{"formula": "LaRh6Ge4", "sg": "P-6m2", "case": "interstitial He", "xc": "DFT-r2SCAN", "He binding energy (one added atom) [eV]": -2.81, "ΔV_rel(He_i) [Å3]": 6.8, "net cell magnetic moment change ΔM for one added He atom [μB]": 0.00}
{"formula": "Hf8C2O", "sg": "C2/m", "case": "interstitial He", "xc": "DFT-r2SCAN", "He binding energy (one added atom) [eV]": -2.59, "ΔV_rel(He_i) [Å3]": 4.5, "net cell magnetic moment change ΔM for one added He atom [μB]": 0.00}
{"formula": "triclinic ordered NiGe0.125Si0.875", "sg": "P-1, No. 2", "case": "He_i defect", "xc": "DFT-r2SCAN", "He binding energy (one added atom) [eV]": -3.71, "ΔV_rel(He_i) [Å3]": 7.4, "net cell magnetic moment change ΔM for one added He atom [μB]": 0.00}
{"formula": "tetragonal Hf4CN", "sg": "I41md, No. 109", "case": "He_i defect", "xc": "DFT-r2SCAN", "He binding energy (one added atom) [eV]": -2.84, "ΔV_rel(He_i) [Å3]": 3.3, "net cell magnetic moment change ΔM for one added He atom [μB]": 0.00}
{"formula": "tetragonal GaSc5S4", "sg": "I4/m, No. 87", "case": "He_i defect", "xc": "DFT-r2SCAN", "remark": "in a cell of 20 atoms", "He binding energy (one added atom) [eV]": -2.37, "ΔV_rel(He_i) [Å3]": 9.6}
{"formula": "monoclinic V2Ti2C3", "sg": "C2/m, No. 12", "case": "He_i defect", "xc": "DFT-r2SCAN", "He binding energy (one added atom) [eV]": -2.86, "ΔV_rel(He_i) [Å3]": 5.0, "net cell magnetic moment change ΔM for one added He atom [μB]": 0.00}
{"formula": "orthorhombic RhNi3La4", "sg": "Pmm2, No. 25", "case": "He_i defect", "xc": "DFT-r2SCAN", "He binding energy (one added atom) [eV]": -1.13, "ΔV_rel(He_i) [Å3]": 8.1, "net cell magnetic moment change ΔM for one added He atom [μB]": 0.00}
{"formula": "FeCo7", "sg": "Fm-3m", "case": "interstitial He", "xc": "DFT-r2SCAN", "He binding energy (one added atom) [eV]": -4.75, "ΔV_rel(He_i) [Å3]": 7.4, "net cell magnetic moment change ΔM for one added He atom [μB]": 0.24}
{"formula": "orthorhombic Ni5La9O19", "sg": "Fmm2, No. 42", "case": "He_i defect", "xc": "r²SCAN+U", "He binding energy (one added atom) [eV]": -0.19, "ΔV_rel(He_i) [Å3]": 1.1, "net cell magnetic moment change ΔM for one added He atom [μB]": 0.00}
{"formula": "tetragonal Hf3Si", "sg": "P42/n, No. 86", "case": "He_i defect", "xc": "DFT-r2SCAN", "He binding energy (one added atom) [eV]": -2.27, "ΔV_rel(He_i) [Å3]": 5.1, "net cell magnetic moment change ΔM for one added He atom [μB]": 0.00}
{"formula": "tetragonal AgCu3", "sg": "P4/nmm, No. 129", "case": "He_i defect", "xc": "DFT-r2SCAN", "remark": "for that concentration alone", "He binding energy (one added atom) [eV]": -2.66}
{"formula": "rhombohedral ordered ZnTe0.5Se0.5", "sg": "R3m, No. 160", "case": "He_i defect", "xc": "r²SCAN+rVV10", "He binding energy (one added atom) [eV]": -0.49, "ΔV_rel(He_i) [Å3]": 3.8, "net cell magnetic moment change ΔM for one added He atom [μB]": 0.00}
{"formula": "orthorhombic GaAg3Mg2", "sg": "Cmmm, No. 65", "case": "He_i defect", "xc": "DFT-r2SCAN", "He binding energy (one added atom) [eV]": -2.20, "ΔV_rel(He_i) [Å3]": 24.5, "net cell magnetic moment change ΔM for one added He atom [μB]": 0.00}
{"formula": "monoclinic Hf2S3", "sg": "C2/m, No. 12", "case": "He_i defect", "xc": "DFT (LDA)", "He binding energy (one added atom) [eV]": -0.38, "ΔV_rel(He_i) [Å3]": 4.6, "net cell magnetic moment change ΔM for one added He atom [μB]": 0.00}
{"formula": "hexagonal Hf4AlN3", "sg": "P63/mmc, No. 194", "case": "He_i defect", "xc": "DFT-r2SCAN", "He binding energy (one added atom) [eV]": -2.89, "ΔV_rel(He_i) [Å3]": 6.1, "net cell magnetic moment change ΔM for one added He atom [μB]": 0.00}
{"formula": "tetragonal tantalum tetratelluride", "sg": "P4/mcc, No. 124", "case": "He_i defect", "xc": "r²SCAN+rVV10", "He binding energy (one added atom) [eV]": -0.15, "ΔV_rel(He_i) [Å3]": 6.4, "net cell magnetic moment change ΔM for one added He atom [μB]": 0.00}
{"formula": "orthorhombic NbAsTe", "sg": "Immm, No. 71", "case": "He_i defect", "xc": "DFT-r2SCAN", "He binding energy (one added atom) [eV]": -1.44, "ΔV_rel(He_i) [Å3]": 10.3, "net cell magnetic moment change ΔM for one added He atom [μB]": 0.00}
{"formula": "Ta4GaC3", "sg": "P63/mmc", "case": "interstitial He", "xc": "DFT-r2SCAN", "He binding energy (one added atom) [eV]": -3.44, "ΔV_rel(He_i) [Å3]": 6.3, "net cell magnetic moment change ΔM for one added He atom [μB]": 0.00}
{"formula": "orthorhombic Ni2Ti4As3", "sg": "Amm2, No. 38", "case": "He_i defect", "xc": "DFT-r2SCAN", "He binding energy (one added atom) [eV]": -3.12, "ΔV_rel(He_i) [Å3]": 8.2, "net cell magnetic moment change ΔM for one added He atom [μB]": 0.00}
{"formula": "CuGeAsTe", "sg": "R3m", "case": "interstitial He", "xc": "r²SCAN+rVV10", "He binding energy (one added atom) [eV]": -0.67, "ΔV_rel(He_i) [Å3]": 4.8, "net cell magnetic moment change ΔM for one added He atom [μB]": 0.00}
{"formula": "hexagonal Pt3Co13", "sg": "P-6m2, No. 187", "case": "He_i defect", "xc": "DFT-r2SCAN", "He binding energy (one added atom) [eV]": -3.79, "ΔV_rel(He_i) [Å3]": 8.2, "net cell magnetic moment change ΔM for one added He atom [μB]": 0.24}
{"formula": "MAX-phase InZr2N", "case": "He_i defect", "xc": "DFT-r2SCAN", "He binding energy (one added atom) [eV]": -2.75, "ΔV_rel(He_i) [Å3]": 5.0, "net cell magnetic moment change ΔM for one added He atom [μB]": 0.00}
{"formula": "monoclinic Sc4CN", "sg": "P2/m, No. 10", "case": "He_i defect", "xc": "DFT-r2SCAN", "He binding energy (one added atom) [eV]": -1.32, "ΔV_rel(He_i) [Å3]": 2.7, "net cell magnetic moment change ΔM for one added He atom [μB]": 0.41}
{"formula": "monoclinic RuInSr2O6", "sg": "P21/c, No. 14", "case": "He_i defect", "xc": "DFT-r2SCAN", "He binding energy (one added atom) [eV]": -1.48, "ΔV_rel(He_i) [Å3]": 3.9, "net cell magnetic moment change ΔM for one added He atom [μB]": 0.00}
{"formula": "alpha-NiS", "sg": "P63/mmc", "case": "interstitial He", "xc": "DFT-r2SCAN", "He binding energy (one added atom) [eV]": -2.26, "ΔV_rel(He_i) [Å3]": 6.8, "net cell magnetic moment change ΔM for one added He atom [μB]": 0.00}
{"formula": "tetragonal TaHf4N4", "sg": "I4/m, No. 87", "case": "He_i defect", "xc": "DFT-r2SCAN", "He binding energy (one added atom) [eV]": -3.81, "ΔV_rel(He_i) [Å3]": 4.3, "net cell magnetic moment change ΔM for one added He atom [μB]": 0.00}
{"formula": "rhombohedral Al2Hf5C3", "sg": "R-3m, No. 166", "case": "He_i defect", "xc": "DFT-r2SCAN", "He binding energy (one added atom) [eV]": -1.74, "ΔV_rel(He_i) [Å3]": 4.4, "net cell magnetic moment change ΔM for one added He atom [μB]": 0.00}
{"formula": "rhombohedral In3Te2", "sg": "R-3m, No. 166", "case": "He_i defect", "xc": "r²SCAN+rVV10", "He binding energy (one added atom) [eV]": -0.83, "ΔV_rel(He_i) [Å3]": 10.4, "net cell magnetic moment change ΔM for one added He atom [μB]": 0.00}
{"formula": "NaCl-type tin arsenide", "case": "He_i defect", "xc": "DFT-r2SCAN", "remark": "in a cell of 16 atoms", "He binding energy (one added atom) [eV]": -1.25, "ΔV_rel(He_i) [Å3]": 53.7}
{"formula": "orthorhombic Ir2Fe", "sg": "Immm, No. 71", "case": "He_i defect", "xc": "DFT-r2SCAN", "He binding energy (one added atom) [eV]": -4.63, "ΔV_rel(He_i) [Å3]": 7.6, "net cell magnetic moment change ΔM for one added He atom [μB]": 1.31}
{"formula": "tetragonal Ni4La3P4O2", "sg": "I4/mmm, No. 139", "case": "He_i defect", "xc": "DFT-r2SCAN", "He binding energy (one added atom) [eV]": -1.41, "ΔV_rel(He_i) [Å3]": 5.9, "net cell magnetic moment change ΔM for one added He atom [μB]": 0.00}
{"formula": "cubic Ti4C3N", "sg": "Pm-3m, No. 221", "case": "He_i defect", "xc": "DFT-r2SCAN", "He binding energy (one added atom) [eV]": -5.33, "ΔV_rel(He_i) [Å3]": 6.4, "net cell magnetic moment change ΔM for one added He atom [μB]": 0.00}